TASK gives nitrogen vacancy near the interface of (0001)-oriented Al0.25Ga0.75N with Al2O3 (Al2O3/Al0.25Ga0.75N interface 1, gallium-polar (0001) orientation of the Al0.25Ga0.75N, 1.5 Å into the Al0.25Ga0.75N) (remark: one site in one model; the defect moves or rebonds away from this site; includes a wider rearrangement of the stack; a lower state of another sort isn't counted; an unsure charge correction; the same calculation in HSE06 missed its lab check) a defect transition level (+3/+1) above EV of Al0.25Ga0.75N of 1.54 eV.

r²SCAN gives H_i at the SiO2/Al0.25Ga0.75N interface for both polarities of Al0.25Ga0.75N (2.4 Å into amorphous SiO2 from interface 2, N face (000-1) of Al0.25Ga0.75N against SiO2, bonded to 1 O at charge +1 and to 1 Ga at charge -1) (remark: one site in one model; its depth differs with its charge; the same calculation in HSE06 missed its lab check) a defect transition level (+1/-1) above EV of Al0.25Ga0.75N of 2.61 eV.

HISS predicts that an N vacancy close to the Si3N4/Al0.25Ga0.75N interface for the two polar orientations of Al0.25Ga0.75N (distance into Al0.25Ga0.75N from interface 1 of 1.4 Å, interface 1 being the metal-polar (0001) face of Al0.25Ga0.75N against Si3N4, neighbours 4 Ga) (remark: one site in one model; a metastable level in HSE06; the same calculation in HSE06 missed its lab check) has a defect transition level (+3/+2) above EV of Al0.25Ga0.75N of 1.18 eV and a defect transition level (+2/+1) above EV of Al0.25Ga0.75N of 0.99 eV.